Simulation summary

Calculations on a (110) slab of ordered MgSe0.5Te0.5 [I-42d, #122] (17.5 Å thick film) with GGA-PBEsol yield a γ_surf of 0.43 J/m².
With HSE, we obtain for a (001) slab of CsC2N5 [C2/c, #15] (6.0 Å thick film) a γ_surf of 0.05 J/m².